Computed values

Task: estimate the r2SCAN+U result for CrInO$_3$ (space group R$\bar{3}$, no. 148).
Answer: effective density of states for holes at room temperature 2.6e+20 per cm³, energy separation to the next valence band of the same spin 0.13 eV and energy separation between the spin-up and spin-down valence-band maxima 1.48 eV

Q: What does r²SCAN give for potassium trifluoromethoxide (KCOF$_3$) (space group P2$_1$/c, no. 14)?
A: The nearest-neighbour bond length d(C–O) is 1.22 Å, the nearest-neighbour bond length d(C–F) is 1.40 Å and the nearest-neighbour bond length d(K–O) is 2.71 Å.

Task: estimate the r²SCAN result for CuSe$_3$Br (space group Pmna, no. 53).
Answer: effective electron mass in the c direction 0.53 m_e, effective mass of electrons along the crystallographic a axis 0.88 m_e and m$_e$*[010] 1.7 m_e

Q: What does r2SCAN+U give for Li2CuRuF8 (space group Cmmm)?
A: The mean Bader atomic volume of lithium is 3.0 Å³, the mean Bader atomic volume of copper is 9.3 Å³, the mean Bader atomic volume of ruthenium is 10.4 Å³ and the mean Bader atomic volume of fluorine is 13.3 Å³.

Q: What does r2SCAN+U give for PuULi$_2$F$_8$ (space group I$\bar{4}$, no. 82)?
A: The nearest-neighbour bond length d(Li–F) is 1.90 Å, the nearest-neighbour bond length d(Pu–F) is 2.37 Å and the nearest-neighbour bond length d(U–F) is 2.40 Å.

Task: estimate the r²SCAN result for Pt$_8$Y$_3$La (space group P3m1, no. 156).
Answer: D(E$_F$) 0.49 per eV per atom

Q: What does r2SCAN+U give for Ta$_2$NiCa$_2$O$_8$ (space group C2/c, no. 15)?
A: The site-averaged Ni spin moment (incl. induced contributions) is 2 μB.

Task: estimate the r²SCAN result for Mg$_{12}$Nd (space group I4/mmm, no. 139).
Answer: mean Bader atomic volume of neodymium 28.6 Å³ and mean Bader atomic volume of magnesium 16.5 Å³

Task: estimate the r2SCAN shifted to the HSE06 gap result for Y$_3$CmZr$_4$O$_{14}$ (space group R$\bar{3}$m, no. 166).
Answer: ordinary refractive index at 589 nm 2.04 and refractive index n in the crystallographic c direction at λ = 589 nm 2.05

Task: estimate the r2SCAN+rVV10 result for Pu$_2$YLi$_3$Te$_6$ (space group C2/m, no. 12).
Answer: energy separation to the next valence band of the same spin 0.15 eV

Task: estimate the HSE result for V3SBr4Cl3 (space group Cm).
Answer: computed E$_g$^dir 2.38 eV

Q: What does HSE give for TiSiTe3 (space group R-3)?
A: The computed band gap E$_g$ is 1.10 eV.

Task: estimate the r²SCAN result for Mg$_{17}$Ba$_2$ (space group R$\bar{3}$m, no. 166).
Answer: unscreened Drude plasma energy 3.31 eV, lowest unscreened intraband plasma energy over electric-field directions 3.17 eV, lowest volume plasmon energy E$_p$ 10.00 eV, plasmonic FOM (−Re ε/Im ε) at 633 nm 1.3, total solar absorptance of an opaque surface 23 % and visible light transmittance of a 10 nm film 25 %

Q: What does r²SCAN give for NpLaLi$_2$O$_2$Se$_2$ (space group P4mm, no. 99)?
A: The net spin moment is 0.00 μ_B/atom.

Q: What does r2SCAN+rVV10 give for HgRb$_6$Se$_4$ (space group P6$_3$mc, no. 186)?
A: The volume per atom is 36.7 Å^3/atom.

Q: What does r²SCAN give for AgFeY$_4$ (space group C2/c, no. 15)?
A: The V$_{zz}$ at the Fe nucleus is -2.05 ×10²¹ V/m², the EFG asymmetry parameter η at the Fe site is 0.11, the V$_{zz}$ at the Ag nucleus is -5.64 ×10²¹ V/m² and the EFG asymmetry parameter η at the Ag site is 0.35.

Q: What does r²SCAN give for Zn$_2$Cu$_3$Ca (space group Cmcm, no. 63)?
A: The R at λ = 450 nm is 66 %, the R at λ = 550 nm is 72 %, the R at λ = 633 nm is 75 % and the R at λ = 650 nm is 75 %.

Task: estimate the r²SCAN result for Ga$_2$Au$_4$Sr$_3$ (space group C2/m, no. 12).
Answer: imaginary part of the interband dielectric function at 3 eV 8.1 and imaginary part of the interband dielectric function at 5 eV 5.4

Q: What does r²SCAN give for Mn$_2$SrSi$_2$ (space group I4/mmm, no. 139)?
A: The ρλ figure of merit along the worst transport axis is 88.7 ×10⁻¹⁶ Ω m².

Q: What does r²SCAN give for Y2NiIrZn (space group Imm2)?
A: The volume per atom is 19.2 Å^3/atom.

Task: estimate the r²SCAN result for Zn$_5$PdTi$_2$ (space group I4/mmm, no. 139).
Answer: logarithmic derivative of the magnetic moment with respect to volume 0.81 and K 122 GPa

Q: What does r2SCAN+U give for CeBaO$_2$Cl (space group P4mm, no. 99)?
A: The magnetic moment on the cerium atom is 0.92 μB.

Q: What does r²SCAN give for orthorhombic BaDy2CuO5 (space group Pnma) (remark: 4f levels left out)?
A: The computed E$_g$^dir is 1.59 eV.

Task: estimate the r²SCAN result for Sn$_5$Ga$_2$In$_{12}$ (space group C2/m, no. 12).
Answer: n(Ga 4p) per atom summed over filled states 2.1, occupied Ga 4p band center relative to the Fermi level -3.97 eV, n(Sn 5s) per atom summed over filled states 1.5, occupied Sn 5s band center relative to the Fermi level -6.65 eV, n(Sn 5p) per atom summed over filled states 2.4 and occupied Sn 5p band center relative to the Fermi level -2.95 eV